{"formula": "OH-passivated Si(111) with one OH per outermost Si atom", "case": "etch step (*Si)3Si(OH) + HF(g) + HF(g) → (*Si)3SiF + HF(g) + H2O(g) (HF replacing OH, with a second HF as the proton's relay), 1.15 nm² cell", "xc": "HSE06-D3(BJ)//r2SCAN+rVV10", "remark": "not checked against measurements", "E(slab with both reactants co-adsorbed) − E(slab) − ΣE(isolated molecules) [eV]": -1.53, "net energy change from isolated reactants to isolated products [eV]": -0.27, "reaction energy ΔEr (free reactants to adsorbed products, desorption excluded) [eV]": -1.56, "total desorption energy of the two gaseous products [eV]": 1.30}
{"formula": "c-BN", "case": "C_{N}–V_{N} center, charge +1, spin 1/2, about Cs symmetry, nucleus: B with 3 N at 1.57 Å and 1 C at 1.62 Å, 5.28 Å from the atom with the most spin", "xc": "HSE06 hybrid DFT", "remark": "in a test radical the isotropic part was over 25% off the all-electron value", "boron-11 hyperfine tensor eigenvalue closest to zero [MHz]": 9.88, "boron-11 HFC principal value (second largest in magnitude) [MHz]": 10.0, "principal ¹¹B hyperfine coupling constant with the largest absolute value [MHz]": 15.3, "core-polarization contribution to the ¹¹B isotropic hyperfine coupling constant [MHz]": -1.42}
{"formula": "transition state no. 3 in the aqueous HF2⁻ reaction that cleaves the homonuclear Si-Si bond of SiH(SiH3)2-SiH3, a silicon cluster model", "case": "6 further explicit waters, etchant at 1 mol/L, associative path; at this point: 2 H transfers", "xc": "B3LYP-D4/C-PCM", "distance between the central Si and the leaving Si [angstrom]": 3.542, "imaginary frequency magnitude [cm-1]": 942}
{"formula": "borosilicate glass with four B to 15 Si (modelled as Si30B8O72)", "case": "reaction Si-O + HCl → Si-Cl + H-O of one molecule with one Si-O bond, at one 1.62 Å bond picked for a low transition state, with the attacked Si bonded to 4 O, and the leaving O to 1 B and 1 Si at an angle of 136° to the bond", "xc": "r2SCAN+rVV10", "remark": "the glass is a bond-switching model", "ZPVE contribution to the reactant-complex energy (w.r.t. the infinitely separated molecule and glass) [eV]": 0.05, "ZPE correction to the reaction energy (from the gas-phase molecule and pristine glass) [eV]": 0.15}
{"formula": "4H-SiC (space group P6₃mc) in which O replaces 2.78% of the Si atoms (1.3×10²¹ cm⁻³)", "case": "periodic array of neutral dopants, site beside 4 C (hexagonal), at the undoped r2SCAN lattice, third-lowest competing form, site symmetry 3m", "xc": "r2SCAN meta-GGA", "remark": "not checked against measurements", "energy relative to the preferred form with site symmetry m [eV]": 0.40, "mean bond distance between the oxygen atom and its first neighbours [angstrom]": 2.002, "smallest interatomic separation between O and its nearest neighbors (NN) [angstrom]": 1.510, "maximum nearest-neighbour distance of O [angstrom]": 2.166, "displacement of the O atom from its ideal lattice site [angstrom]": 0.34}
{"formula": "potassium interstitial close to the amorphous SiO2/amorphous InGaZnO4 interface", "case": "2.0 Å into the amorphous SiO2 from interface 2, bonded to 6 O at charge +1, Fermi level at the VBM of amorphous InGaZnO4, against bcc K", "xc": "HSE06 hybrid DFT", "remark": "one site in one model; a hybrid's energy for a metal is a doubtful reference; not checked against measurements", "defect formation energy in charge state +1 [eV]": -4.80}
{"formula": "hydroxylated α-Al2O3(0001) slab bearing 15.3 bridging OH per square nanometer of surface", "case": "band of the symmetric Si-C stretch of CH3 bonded to Si (one mode per cell) at the reacting site before the step O-SiMe3* + AlMe3 → O-AlMe2* + SiMe4 (earlier: SiMe3(NMe2) binds at O-H and loses NMe2 as HNMe2), 1.4 nm² cell", "xc": "DFT (PBEsol)", "remark": "not checked against measurements", "infrared band strength per cell for out-of-plane polarisation [km/mol]": 4.9}
{"formula": "amorphous In-Ga oxide (In:Ga = 1:5)", "case": "O atom (of a hydroxyl; neighbours Ga at 1.88 Å (which has 4 O), In at 2.14 Å (6 O); H at 0.973 Å; 0.97 Å from the defect) at interstitial H (charge +1; as a hydroxyl; nearest metals Ga at 2.4 Å, Ga at 2.6 Å, In at 2.7 Å, Ga at 2.9 Å and Ga at 3.6 Å), 1 eV broadening, energy scale calibrated to ZnO's measured peak", "xc": "LAK with a full core hole on r2SCAN geometries", "remark": "not checked against measurements; a learned potential made the glass", "X-ray absorption cross-section σ at O K-edge peak 1 of 2 [Mb]": 1.79, "σ_abs at O K-edge peak 2 of 2 [Mb]": 0.85}
{"formula": "hydroxyl-terminated hexagonal La2O3(0001) with a surface OH density of 10.0 nm⁻²", "case": "O atom (bonded to H and C, and to La of the surface; donating an H bond to O) of intact adsorbed MeOH, coverage 0.83 per nm²", "xc": "r2SCAN ΔSCF on r2SCAN+rVV10 geometries", "remark": "not checked against measurements; one of several forms of this termination; the surface is metastable, as it has a lower form; a bond of the surface opens", "initial-state part of the O 1s shift (relative to O bonded to H and C in gaseous MeOH) [eV]": -0.63}
{"formula": "ZrO2 (monoclinic, P21/c) with Al at 12.5% of the cation sites, clustered on neighbouring sites, and charge-balancing vacancies at 3.12% of the O sites", "case": "stress-free, Zr28Al4O62 cell", "xc": "r2SCAN+rVV10", "remark": "not checked against measurements", "average high-frequency dielectric constant ε∞": 4.65}
{"formula": "tetragonal perovskite BaTiO3", "case": "point defect Bi_{Ti}", "xc": "DD-RSH-CAM", "remark": "the perfect host is probably unstable at 0 K; this method missed its lab check", "highest stable charge state [e]": 1, "minimum stable charge q_min [e]": -1}
{"formula": "(101)-oriented alpha-cristobalite SiO2 with 4.9 Q3 Si-OH surface sites per nm²", "case": "band of the O-H stretch of weakly hydrogen-bonded OH bonded to Si (the higher in wavenumber of 2 such; 2 modes per cell) at the reacting site before the step O-H* + InMe3 → O-InMe2* + CH4, 1.6 nm² cell", "xc": "r2SCAN+rVV10", "remark": "not checked against measurements", "infrared band strength per cell for out-of-plane polarisation [km/mol]": 8.9}
{"formula": "beta-Ga2O3", "case": "Be_{Ga}–Ti_{Ga} center, charge +1, spin 1/2, on the Ga site with 4 O at a mean 1.84 Å and the Ga site with 6 O at a mean 2.00 Å, about Cs symmetry, nucleus: Ga with 4 O at 1.82 to 1.86 Å, 3.24 Å from the atom with the most spin", "xc": "PBEsol on HSE06 geometries", "e²qQ/h for ⁶⁹Ga [MHz]": -15.4, "net spin within the atom's Voronoi cell [electrons]": -0.001}
{"formula": "4H-SiC", "case": "Ge_{Si}–V_{C} center, on the hexagonal site of Si and the quasi-cubic site of C, net spin 0 μB at charge +2 and 1 μB at charge +1", "xc": "HSE06 hybrid DFT", "remark": "such energies were too low in their lab check", "vertical emission energy for radiative capture of an electron by the defect in charge state +2 [eV]": 0.97, "Franck-Condon photoionization energy for electron release from charge +1 [eV]": 2.10, "vertical photoluminescence energy for hole capture at charge +1 [eV]": 1.04, "vertical valence-band-to-defect transition energy, initial charge +2 [eV]": 2.17}
{"formula": "AlN(10-10), with one NH2 on each top Al and one H on each top N", "case": "band of the Al-N stretch of NH bonded to Al and Hf (one mode per cell) at the reacting site after the step N-H* + Hf(NMe2)4 → N-Hf(NMe2)3* + HNMe2, 0.9 nm² cell", "xc": "r2SCAN+rVV10", "remark": "not checked against measurements; noisy force constants; the product may have lower forms", "infrared band strength per cell for out-of-plane polarisation [km/mol]": 51}
{"formula": "amorphous Ga-Zn oxide (Ga:Zn = 5:1)", "case": "Ga atom (bonded to 4 O; 2.47 Å from the defect) at an O vacancy holding one H (charge +1; as H on metal; the missing O was bonded to 3 Ga; nearest metals Ga at 1.7 Å, Ga at 2.3 Å, Ga at 2.5 Å, Ga at 2.9 Å and Ga at 3.3 Å)", "xc": "LAK on r2SCAN geometries", "remark": "such values missed their lab check; a learned potential made the glass", "quadrupole interaction constant C_Q of the ⁷¹Ga nucleus [MHz]": 20.9}
{"formula": "fluorinated monoclinic HfO2(-111), with 18.3 F per nm²", "case": "surface Hf atom (bonded to 3 O and 4 F, and to F of the adsorbate; 2.2 Å below the adsorbate-free surface's top heavy atom) beside intact adsorbed CHF3, coverage 0.76 per nm²", "xc": "r2SCAN ΔSCF on r2SCAN+rVV10 geometries", "remark": "its lab check passed, but had no case like this; the surface is metastable, as it has a lower form; its calibration, in a metal, may not carry over; less sure for a transition metal in a compound", "Hf 4f7/2 BE (vs. E_vac of the adsorbate-free surface, one-point calibration to experiment) [eV]": 24.91}
{"formula": "Y-W co-doped Pbcn Hf0.5Zr0.5O2 (6.25 cat.% Y, 3.12 cat.% W)", "case": "stress-free, one quasi-random Zr15Hf14Y2WO64 cell", "xc": "DFT (PBEsol)", "remark": "not checked against measurements", "energy relative to the polar o-phase (Pca2_1) [meV per formula unit]": 79.0}
{"formula": "Si-O bond breaking by HF(aq) plus H3O⁺(aq) in SiGe modeled as a Si(GeH3)3-OH cluster", "case": "3 further explicit waters, etchant at 1 mol/L, its parts already together, associative path", "xc": "ωB97M-V/SMD//B3LYP-D4", "remark": "this method missed its lab check; no saddle was found, so a constrained structure stands in for it", "Gibbs free energy of TS2 (Si–O bond cleavage) relative to the separated reactants at 25 °C [kJ mol⁻¹]": 39.6}
{"formula": "a-InGaZnO (In:Ga:Zn = 2:1:3)", "case": "In atom (bonded to 5 O and 1 H; to 6 O without the defect; 1.97 Å from the defect) at an O vacancy holding one H (charge -1; as H on metal; the missing O was bonded to 3 In and 1 Zn; nearest metals In at 2.0 Å, In at 2.1 Å, Zn at 2.4 Å, Zn at 3.2 Å and Zn at 3.2 Å)", "xc": "LAK on r2SCAN geometries", "remark": "such values missed their lab check, which had only other elements; a learned potential made the glass; it may ionize in a larger cell; metals trap two of the electrons, and in HSE06 such forms are almost never as stable as charge +1; includes a lasting rearrangement of the glass", "¹¹⁵In NQCC (C_Q) [MHz]": 110}
{"formula": "cubic SrTiO3 (Pm-3m) doped with Y on 6.25% of the Sr sites (1.0×10²¹ cm⁻³)", "case": "periodic array of neutral dopants, at the undoped r2SCAN lattice, no spin-orbit coupling", "xc": "TASK on r2SCAN geometries", "remark": "not checked against measurements; forms that distort the whole host were lower", "EF − EC [eV]": 0.140}
{"formula": "gas-phase protonolysis Sn(N(CH3)2)4 + N2H4 → Sn(N(CH3)2)3(NH2NH) + HN(CH3)2", "xc": "ωB97M-V//ωB97X-D3(BJ)", "298 K reaction enthalpy [kJ mol⁻¹]": 3.5, "Gibbs free energy of the products relative to the reactants at 100 °C and 1 bar [kJ mol⁻¹]": -8.5, "Gibbs free energy of the products relative to the reactants at 200 °C and 1 bar [kJ mol⁻¹]": -11.8, "Gibbs free energy of the products relative to the reactants at 300 °C and 1 bar [kJ mol⁻¹]": -15.1, "Gibbs free energy of the products relative to the reactants at 400 °C and 1 bar [kJ mol⁻¹]": -18.3}
{"formula": "hydrogenated amorphous carbon (a-C:H, 36 at.% H, C96H54 cell)", "case": "reaction C=C + HCl → C(Cl)-CH of one molecule with one C=C bond, at one 1.36 Å bond picked as typical, with the attacked C bonded to 3 C, and the double bond's other C to 3 C at angles of 117° and 117° to the bond, with the molecule beside it, before it reacts", "xc": "r2SCAN+rVV10", "remark": "the glass is a bond-switching model; the molecule is no longer intact at the start", "atoms-in-molecules (AIM) charge on the C undergoing attack [e]": -0.04, "AIM charge on the double bond's other C [e]": -0.06, "partial charge (Bader) on the molecule's Cl [e]": -0.58, "AIM charge on the hydrogen atom being transferred [e]": 0.23}
{"formula": "gas-phase ligand-exchange reaction BBr2CH2CH3 + Zn(C2H5)2 → BBr(CH2CH3)2 + Zn(C2H5)Br", "xc": "r2SCAN-D4//ωB97X-D3(BJ)", "remark": "not checked against measurements", "298 K reaction enthalpy [kJ mol⁻¹]": -118.2}